Simulation summary

When Ag₃Co₂F₇ (Fmm2) is calculated with r²SCAN+U, the net moment is 0.0 μB/atom.
When LiHgBO₃ (P1̄) is calculated with PBEsol, the net moment is 0.0 μB/atom.
We ran r²SCAN on Ag₆ZrF₁₄ (C2/m) and found that its net moment is 0.0 μB/atom.
We ran PBE on LiSbO3 (Fddd) and found that its net moment is 0.0 μB/atom.
When Mn₅Fe₂S₈ (P4̄) is calculated with r²SCAN+rVV10, the net moment is 0.3 μB/atom.
When SrCoAsF (P4/nmm) is calculated with r²SCAN (remark: the magnetic order is undecided), the net moment is 0.1 μB/atom.
When Sr4Mg2PdGe3 (Immm) is calculated with r²SCAN, the net moment is 0.0 μB/atom.
We ran HSE06 on Zr₈Mo₄O₁₅(O₂)(PO₄)₈ (P1) and found that its net moment is 0.0 μB/atom.
We ran r²SCAN on LaScF₆ (Fm3̄m) and found that its net moment is 0.0 μB/atom.
We ran r²SCAN on CsRh3Pb3 (R-3m) and found that its net moment is 0.0 μB/atom.
When LiMgN (P42/mmc) is calculated with r²SCAN, the net moment is 0.0 μB/atom.
When BeCr₂O₇ (P4₂/m) is calculated with r²SCAN+U, the net moment is 0.0 μB/atom.
When ScHf₂B₆ (P6₃/mmc) is calculated with r²SCAN, the net moment is 0.0 μB/atom.
We ran r²SCAN+rVV10 on CsAlAsBr₇ (P3m1) and found that its net moment is 0.0 μB/atom.
We ran r²SCAN+U on MnV4O5 (Cm) and found that its net moment is 0.0 μB/atom.
When LaYbAs (I4/mmm) is calculated with r²SCAN+rVV10, the net moment is 0.0 μB/atom.